Computed values

crystal & case & theory & Pt-C distance in the transition state (breaking bond) [Å] & magnitude of the transition state's imaginary frequency (rigid slab) [cm-1] & net Bader charge on the adsorbate in the transition state [e] & zero-point correction to the forward barrier [eV] \\
\hline
reaction Pt(CH3)2(CO)2* → Pt(CH3)2(CO)* + CO* on Si-terminated PtSi(011) (axes b < a < c) precovered with 5.7 Cl per nm² & in-plane cell area 1.58 nm² & rev-vdW-DF2 & 2.49 & 50 & -0.03 & -0.06 \\